First-principles data

According to r2SCAN with hybrid band edges, the Sc0.7Hf0.3O1.65/Si interface (remark: a learned potential made the glass; this method failed its lab check) has a conduction band offset (CBO, Sc0.7Hf0.3O1.65 relative to Si) of 1.392 eV and a valence band offset (VBO, barrier for holes) of 3.458 eV.